Simulation summary

| Crystal | Space group | System | Theory | Result |
|---|---|---|---|---|
| Ga$_{2}$AsBi(11$\bar{2}$0) surface | R3m | thickness t = 4.2 Å | DFT (PBEsol) | calculated smallest direct gap 1.330 eV |
| InAlS$_{3}$ | R3c | - | DFT (PBE) | calculated band gap 1.39 eV |
| NbSn$_{2}$(0 1 0) surface | Fddd | thickness t = 7.4 Å | DFT (PBE) | mean distance to the nearest neighbour 2.839 Å; distance between the film's outermost nuclei 6.147 Å; shortest distance between two atoms 2.769 Å |
| CsK$_{4}$ | C2/m | - | DFT (LDA) | density of states at the Fermi level 0.868 states/eV per atom |